1. tetragonal Cu2ZnSiTe4 (I-4): r2SCAN+rVV10 volume 26.2 A^3/atom
2. tetragonal La4AsTe7 (P-4m2): r2SCAN+rVV10 G-modulus 32 GPa, Young modulus 81 GPa
3. Li2B2Se5 (C2/c): DFT-r2SCAN G-modulus 32 GPa, Young modulus 78 GPa
4. MgV6O5F19 (P1): r2SCAN+U D_calc 3.21 g/cm³, signed distance to the hull of all other phases (positive above) 50 meV atom⁻¹
5. orthorhombic Ca3GaAs3 (Pnma): DFT-r2SCAN volume 24.5 A^3/atom
6. cubic LiTl2GaF6 (Fm-3m): AFQMC on cohesion (with the RPA's size correction) E_coh (AFQMC) 4.018 eV per atom, ratio of the correlation contribution to the total cohesive energy 34 %
7. orthorhombic CaPb3Te4 (Cmmm): r2SCAN+rVV10 D_calc 7.20 g/cm³, signed distance to the hull of all other phases (positive above) 14 meV atom⁻¹, cohesive energy 3.53 eV per atom
8. rhombohedral Ca2InSbO6 (R3): DFT-r2SCAN D_calc 5.37 g/cm³, signed distance to the hull of all other phases (positive above) 28 meV atom⁻¹, cohesive energy 5.03 eV per atom